With DFT-LDA, we obtain for P incorporated on the O sublattice (P_O) (next to 5 Hf and 1 Zr) in triclinic Hf₃OZr (space group P1, #1) (1 out of 6) a density of states within about 0.4 eV of the Fermi level of 0.716 states/eV per atom.
Calculations on monoclinic GaTeY₂ (space group C2/c, #15) with SOGGA yield a density of states within about 0.4 eV of the Fermi level of 0.607 states/eV per atom.